Crystal  Method  Δz of As from the topmost clean-surface atoms (positive outward) [Å]  As displacement from the ideal lattice site [Å]  Nearest As–Ir separation [Å]  Nearest As–Al separation [Å]  q_Bader(As) [e]  max. host atom displacement [Å]
As in place of one Ir atom 2.3 Å below the Al/Ir-terminated IrAl(110) surface  rev-vdW-DF2  -1.77  0.58  2.57  2.68  -0.43  0.47